compound, symmetry, functional, result
C8H6ClI, P1, r2SCAN+rVV10, electron effective mass mn* (density of states) 4.2 m₀; CB effective density of states at 300 K 2.2e+20 cm⁻³; energy separation to the next conduction band 0.01 eV; effective mass of holes 3.5 m₀; hole DOS mass mdh 4.2 m₀; Nv at 300 K 2.2e+20 cm⁻³
Cs2Pu3O8(SeO3)2, P-1, DFT (r2SCAN), electron effective mass mn* (density of states) 14 m₀; CB effective density of states at 300 K 1.3e+21 cm⁻³; energy offset of the next same-spin conduction band 0.16 eV; absolute energy difference between the majority- and minority-spin conduction band edges 0.43 eV; effective mass of holes 7.7 m₀; hole DOS mass mdh 4.8 m₀
potassium yttrium uranium selenide (K3Y2USe6), C2/m, r2SCAN+rVV10, electron effective mass mn* (density of states) 0.79 m₀; CB effective density of states at 300 K 1.8e+19 cm⁻³; energy offset of the next same-spin conduction band 0.36 eV; absolute energy difference between the majority- and minority-spin conduction band edges 0.16 eV; effective mass of holes 10 m₀; hole DOS mass mdh 7.7 m₀
KSbSeS, P-1, r2SCAN+rVV10, electron effective mass mn* (density of states) 1.4 m₀; CB effective density of states at 300 K 4.1e+19 cm⁻³; energy separation to the next conduction band 0.13 eV; effective mass of holes 1.0 m₀; hole DOS mass mdh 1.1 m₀; Nv at 300 K 2.9e+19 cm⁻³